With DFT-r2SCAN, we obtain for orthorhombic V₅Ta₃N₁₀ (space group Cmcm) an incompressibility of 283 GPa.
With DFT-r2SCAN, we obtain for tetragonal TaRhO₄ (space group I4₁md) an incompressibility of 249 GPa.